Calculated properties

compound & space group & functional & remark & result \\
\hline
tetragonal Ti$_2$MnIr$_2$PdAl$_2$ & P$\bar{4}$m2 & DFT-HSE06 & - & density of states N(E) averaged over approximately E$_F$ ± 0.2 eV 0.197 states/eV per atom \\
cubic SrSiCl$_6$ & Fm$\bar{3}$m & PET-MAD-S 1.6 (machine-learned potential) & without LO-TO splitting & highest optical phonon frequency at Γ 379 cm-1 \\